First-principles data

Q: What does rev-vdW-DF2 give for the band of the umbrella of CH3 bonded to N (one mode per cell) at the reacting site after the step (O)2Hf(NEtMe)2* + H2O → (O)2Hf(NEtMe)(OH)* + HNEtMe (earlier: Hf(NEtMe)4 binds at O-H and loses NEtMe as HNEtMe, then the grafted group loses NEtMe as HNEtMe to another O-H) on a-SiO2 terminated by OH at an areal density of 4.1 nm⁻² (cell area 1.5 nm²) (remark: not checked against measurements; one small patch, and a learned potential made the glass; the product may have lower forms)?
A: The infrared intensity (per cell, field normal to the surface) is 0.1 km/mol.

Task: estimate the r2SCAN+rVV10 result for the band of the Mo-O stretch of O bonded to Mo and Rh (one mode per cell) at the reacting site after the step MoO2Cl* → MoO2* + Cl* (earlier: MoO2Cl2 dissociates at its bond to Cl) on adsorbate-free Rh(111) (cell area 1.0 nm²) (remark: not checked against measurements; the product may have lower forms).
Answer: infrared intensity (per cell, field normal to the surface) 0.1 km/mol

Q: What does PBEsol give for the band of the symmetric C-H stretch of CH3 bonded to Al (one mode per cell) at the reacting site after the step O-H* + O-AlMe2* → (O)2AlMe* + CH4 (earlier: AlMe3 monomer binds at O-H and loses Me as CH4) on a-InGaZnO4 terminated by OH at an areal density of 6.9 nm⁻² (cell area 1.2 nm²) (remark: not checked against measurements; one small patch, and a learned potential made the glass; another conformer than in r2SCAN+rVV10; the product may have lower forms; rough, from few k-points)?
A: The infrared intensity (per cell, summed over both in-plane directions) is 9.4 km/mol.

Task: estimate the PBEsol result for the band of the rock of NH2 bonded to Si (4 modes per cell) at the reacting site after the step Mo(CO)6 → Mo(CO)5* + CO on β-Si3N4(0001) functionalized with NH2 at 6.0/nm² and NH at 6.0/nm² (cell area 1.5 nm²) (remark: not checked against measurements; the product may have lower forms).
Answer: infrared intensity (per cell, field normal to the surface) 19 km/mol

Task: estimate the r2SCAN+rVV10 result for the band of the rock of CH3 bonded to N (mixed with the rock of CH3 bonded to C; rock of CH2 bonded to C and N; the higher in wavenumber of 2 such; 3 modes per cell) at the reacting site after the step Hf(NEtMe)4 → Hf(NEtMe)3* + NEtMe* on bare Si(100), with buckled dimers (p(2×2)) (1.2 nm² cell) (remark: not checked against measurements; the product may have lower forms).
Answer: infrared intensity (per cell, field normal to the surface) 8.7 km/mol

Task: estimate the rev-vdW-DF2 result for the band of the C-H stretch of CH2 bonded to two Mo and N (the lower in wavenumber of 2 such; one mode per cell) at the reacting site after the step NMe2* → MeN=CH2* + H* (earlier: NMe2 is adsorbed alone) on adsorbate-free Mo(110) (cell area 1.1 nm²) (remark: not checked against measurements; the product may have lower forms).
Answer: infrared intensity (per cell, field normal to the surface) 0.1 km/mol

Task: estimate the rev-vdW-DF2 result for the band of the antisymmetric deformation of CH3 bonded to N (mixed with the umbrella of CH3 bonded to N; the 3rd highest in wavenumber of 3 such; one mode per cell) at the reacting site after the step SiMe3(NMe2) → SiMe3* + NMe2* on Ru(0001) with a (2×2) O adlayer at quarter-monolayer coverage in hcp hollows (cell area 1.0 nm²) (remark: not checked against measurements; the product may have lower forms).
Answer: infrared intensity (per cell, field normal to the surface) 0.3 km/mol

Task: estimate the PBEsol result for the band of the Mo-Cl stretch of Cl bonded to Mo (one mode per cell) at the reacting site after the step MoO2Cl2 → MoO2Cl* + Cl* on bare InAs(110) surface with no adsorbates (cell area 1.6 nm²) (remark: not checked against measurements; the product may have lower forms; rough, from few k-points).
Answer: infrared intensity (per cell, summed over both in-plane directions) 1.3 km/mol

Task: estimate the PBEsol result for the band of the skeletal bend at CH bonded to two C and two W (mixed with the W-C stretch of CH bonded to two C and W; one mode per cell) at the reacting site after the step RuCp2 → Ru(C5H5)* + C5H5* on adsorbate-free W(110) (cell area 1.1 nm²) (remark: not checked against measurements; the product may have lower forms).
Answer: infrared intensity (per cell, field normal to the surface) 0.1 km/mol

Q: What does rev-vdW-DF2 give for the band of the wag of NH2 bonded to two Hf (mixed with the Mo-O stretch of O bonded to Hf and Mo; one mode per cell) at the reacting site after the step N-H* + MoO2Cl2 → N-MoO2Cl* + HCl on aminated monoclinic HfO2(001) covered with bridging NH2 (3.8 per nm²) and bridging OH (3.8 per nm²) (cell area 1.1 nm²) (remark: not checked against measurements; the product may have lower forms)?
A: The infrared intensity (per cell, field normal to the surface) is 21 km/mol.

Q: What does PBEsol give for the band of the antisymmetric C-H stretch of CH3 bonded to Si (5 modes per cell) at the reacting site after the step SiMe3Cl → SiMe3* + Cl* on adsorbate-free α-Al2O3(0001) (cell area 1.4 nm²) (remark: not checked against measurements; other bonds also changed, which the equation doesn't show; the product may have lower forms)?
A: The infrared intensity (per cell, field normal to the surface) is 6.5 km/mol.

Task: estimate the rev-vdW-DF2 result for the band of the S-H stretch of weakly hydrogen-bonded SH bonded to Ge (mixed with the S-H stretch of SH bonded to Ge; one mode per cell) at the reacting site before the step S-H* + Hf(NMe2)4 → S-Hf(NMe2)3* + HNMe2 on Ge(100)-(2×1) surface made up of H–Ge–Ge–SH dimers with all SH groups on one side of the row (cell area 1.3 nm²) (remark: not checked against measurements).
Answer: infrared intensity (per cell, field normal to the surface) 0.3 km/mol

Task: estimate the r2SCAN+rVV10 result for the band of the bend of OH bonded to three La (the higher in wavenumber of 2 such; one mode per cell) at the reacting site before the step O-H* + SiMe3(NMe2) → O-SiMe3* + HNMe2 on La2O3(0001) (hexagonal, hydroxylated, 10.0 OH/nm²) (cell area 1.2 nm²) (remark: not checked against measurements; one of several forms of this termination).
Answer: infrared intensity (per cell, field normal to the surface) 0.5 km/mol

Q: What does PBEsol give for the band of the skeletal bend at C bonded to Co, Ir and O (mixed with the skeletal bend at Co bonded to six C and three Ir; skeletal bend at Ir bonded to C, Co and 9 Ir; the 2nd highest in wavenumber of 3 such; one mode per cell) at the reacting site after the step CoCp(CO)2 → Co(C5H5)(CO)* + CO* on adsorbate-free Ir(111) (cell area 1.0 nm²) (remark: not checked against measurements; the product may have lower forms)?
A: The infrared intensity (per cell, field normal to the surface) is 0.3 km/mol.

Task: estimate the rev-vdW-DF2 result for the band of the skeletal bend at C bonded to three C and Ru (the lower in wavenumber of 2 such; 2 modes per cell) at the reacting site after the step Ru(dmbd)(CO)3 → Ru(dmbd)(CO)2* + CO* (dmbd = 2,3-dimethylbutadiene) on adsorbate-free Al(111) (cell area 1.1 nm²) (remark: not checked against measurements; the product may have lower forms).
Answer: infrared intensity (per cell, field normal to the surface) 1.8 km/mol

Q: What does r2SCAN+rVV10 give for the band of the C-H stretch of CH3 bonded to N (the highest in wavenumber of 6 such; one mode per cell) at the reacting site after the step Hf(NMe2)4 → Hf(NMe2)3* + NMe2* on bare AlN(10-10) surface with no adsorbates (cell area 0.9 nm²) (remark: not checked against measurements; the product may have lower forms)?
A: The infrared intensity (per cell, field normal to the surface) is 0.6 km/mol.